1. parafransoletite (Ca₃Be₂(HPO₄)₂(PO₄)₂·4H₂O): r²SCAN bulk-to-shear modulus ratio 1.62, longitudinal elastic wave velocity (v_l) 6.35 km s⁻¹, shear wave velocity 3.70 km s⁻¹, Debye velocity 4.10 km s⁻¹, Debye temp. 571 K, minimum lattice thermal conductivity 1.7 W/(m·K)